InAlPAs [R3m]; PBEsol; E$_{form}$ -0.3 eV atom⁻¹
Fe$_{4}$N (tetrairon mononitride) [Pm$\bar{3}$m]; r2SCAN (remark: doubtful: it includes the strain energy of another functional's geometry); E$_{form}$ 0.0 eV atom⁻¹ [experimental value: formation enthalpy = -2.5 kcal/mol (298 K)]
rock-salt zirconium(III) nitride; PBE; E$_{form}$ -1.8 eV atom⁻¹ [experimental value: formation enthalpy = -365.3 kJ/mol, or -1.8928 eV/atom (298.15 K)]
WMoS2Te2 [P-6m2]; r2SCAN (remark: doubtful: it includes the strain energy of another functional's geometry); E$_{form}$ -0.5 eV atom⁻¹
Hf$_{2}$ZrTiO$_{8}$ [P$\bar{4}$2m]; r2SCAN (remark: doubtful: it includes the strain energy of another functional's geometry); E$_{form}$ -3.7 eV atom⁻¹
NbPt$_{3}$S$_{4}$Se$_{4}$ [P2/m]; rVV10; E$_{form}$ -0.5 eV atom⁻¹
Pb$_{2}$Ge$_{2}$S$_{3}$Se$_{3}$ [C2/m]; LDA (remark: doubtful: it includes the strain energy of another functional's geometry); E$_{form}$ -0.2 eV atom⁻¹
TiRhAl$_{2}$ [R$\bar{3}$m]; PET-OMat-S (machine-learned potential); E$_{form}$ -0.4 eV atom⁻¹
AgInTe$_{2}$ (silver indium ditelluride) [P4/mmm]; r2SCAN+D4; E$_{form}$ -0.2 eV atom⁻¹ [experimental value: AgInTe2 (I-42d): formation enthalpy = -123 kJ/mol]
HfNbO4 [No. 115]; LAK (remark: doubtful: it includes the strain energy of another functional's geometry); E$_{form}$ -3.3 eV atom⁻¹
Pd$_{2}$Pt$_{2}$GeSi$_{3}$ [Pm]; PBE; E$_{form}$ -0.6 eV atom⁻¹
ε-Cu$_{3}$Sn [Pmmn]; PBEsol; E$_{form}$ 0.0 eV atom⁻¹ [experimental value: formation enthalpy = -32.8 kJ/mol (orthorhombic Cu3Ti type)]
Ba$_{2}$CaTi$_{3}$O$_{9}$ [P4/mmm]; LDA (remark: doubtful: it includes the strain energy of another functional's geometry); E$_{form}$ -3.6 eV atom⁻¹
InSbSe$_{3}$ [Immm]; PBE; E$_{form}$ -0.2 eV atom⁻¹
Ni$_{3}$Cu$_{5}$ [P2/m]; PBE; E$_{form}$ 0.0 eV atom⁻¹
GeGa2Te4 [I-4m2]; LDA; E$_{form}$ -0.1 eV atom⁻¹
BiSbS$_{3}$ [P3m1]; rev-vdW-DF2; E$_{form}$ -0.4 eV atom⁻¹
InSn [C222]; AM05; E$_{form}$ 0.0 eV atom⁻¹
FeCoO$_{2}$ [P2/m]; PBEsol; E$_{form}$ -0.9 eV atom⁻¹
RhNiAl$_{2}$ [P4/mmm]; LDA (remark: doubtful: it includes the strain energy of another functional's geometry); E$_{form}$ -0.8 eV atom⁻¹
TiVCN [P3m1]; TPSS (remark: doubtful: it includes the strain energy of another functional's geometry); E$_{form}$ -0.7 eV atom⁻¹
HfCoNiSi2 [I-4m2]; PBE (remark: doubtful: it includes the strain energy of another functional's geometry); E$_{form}$ -0.7 eV atom⁻¹
YScB$_{2}$S$_{6}$ [R$\bar{3}$]; PBEsol; E$_{form}$ -1.1 eV atom⁻¹
tetragonal hafnium(IV) oxide; PW91 (remark: doubtful: it includes the strain energy of another functional's geometry); E$_{form}$ -3.4 eV atom⁻¹ [experimental value: HfO2 (phase not stated): formation enthalpy = -1118 kJ/mol (298 K)]